Simulation summary

| formula | system | functional | remark | energy relative to 0.75 perovskite SrTiO3 + 0.375 rutile TiO2 [meV per formula unit] |
|---|---|---|---|---|
| perovskite SrTiO3 with 1 Ti for Sr and 1 Sr vacancy in 8 formula units | lowest arrangement found, stress-free | HSE06 on r²SCAN+rVV10 geometries | not checked against measurements | 284.4 |